Task: estimate the HSE06 result for ordered Ta0.5Nb1.5S3 (P6322, #182).
Answer: calculated Eg^dir 0.99 eV

Q: What does r2SCAN give for SnZnRhNi (F-43m, #216)?
A: The nearest-neighbour bond length d(Ni–Sn) is 2.65 Å, the nearest-neighbour bond length d(Ni–Zn) is 2.65 Å and the nearest-neighbour bond length d(Rh–Zn) is 2.65 Å.

Q: What does r2SCAN with spin–orbit coupling give for Au3SbS3 (R3c, #161)?
A: The hole-band spin splitting is 6 meV, the linear-in-k valence-band spin-splitting parameter is 0.18 eV Å and the conduction band spin-splitting energy is 49 meV.

Q: What does r2SCAN give for Au5Sc3 (P4/mmm, #123)?
A: The average Bader volume per Sc atom is 10.5 Å^3 and the average Bader volume per Au atom is 23.4 Å^3.

Q: What does r2SCAN give for NiPrSi2 (Cmcm, #63)?
A: The real part of the relative permittivity at 633 nm is 2.8 and the Im(ε) at 633 nm is 18.

Task: estimate the HSE06 result for MgBe2H6 (Ibam).
Answer: calculated electronic band gap 6.28 eV

Q: What does r2SCAN give for Mo2GaAgO8 (P-3m1, #164)?
A: The electron effective mass is 2.80 m_e.

Q: What does r2SCAN+U shifted to the HSE06 gap give for NiSrCs2F6 (Fm-3m, #225)?
A: The lowest photon energy with direct absorption coefficient α_dir ≥ 10 μm⁻¹ is 6.91 eV, the direct-transition absorption coefficient α(589 nm) is 0.00 per μm and the ideal solar conversion efficiency of a 0.5 micron thick PV cell without phonon-assisted absorption is 0.0 %.